Computed values

With r²SCAN shifted to the HSE06 gap, we obtain for Pr₂Fe₂O₃Se₂ (space group I4/mmm) a refractive index in the long-wavelength limit of 2.33, an electronic part of the relative permittivity (εel) of 5.45, an index of refraction at 589 nm of 2.43, a long-wavelength birefringence of 0.155, a birefringence at a wavelength of 589 nm of 0.199 and a V-number of 18.